crystal & symmetry & system & method & remark & E$_f$ [eV] \\
\hline
ZnB2CrO6 & R-3 & neutral Zn-on-Cr antisite, 40-atom cell, from the pure elements & DFT-PBEsol & - & 3.22 \\
Ca$_3$Pt$_3$Cu & Cmcm & C$_{i}^{×}$ center, 42-atom cell, from the pure elements & DFT-r2SCAN & - & 1.87 \\
AuCu$_2$SiS$_4$ & I$\bar{4}$2m & V$_{Au}^{×}$ center, 32-atom cell, from the pure elements & DFT-PBEsol & - & 0.24 \\
B$_5$PAs$_2$Sb$_2$ & Imm2 & O$_{i}^{×}$ center, 50-atom cell, from the pure elements & DFT-PBEsol & - & -1.75 \\
CaSc$_2$In$_9$ & P4/mmm & V$_{In}^{×}$ center (site 2 of 4), 24-atom cell, from the pure elements & DFT-HSE06 & doubtful: it includes the strain energy of another functional's geometry & 0.90 \\
Ga$_3$AlN$_2$Sb$_2$ & P1 & V$_{N}^{×}$ center (site 2 of 4), 32-atom cell, from the pure elements & MACE-MPA-0 (machine-learned potential) & - & 1.15 \\
PdAg$_2$F$_6$ & P$\bar{3}$1m & V$_{F}^{×}$ center, 27-atom cell, from the pure elements & DFT-HSE06 & doubtful: it includes the strain energy of another functional's geometry & 2.23 \\
UPS & P4/nmm & O$_{i}^{×}$ center, 24-atom cell, from the pure elements & DFT-PBEsol & - & -1.59 \\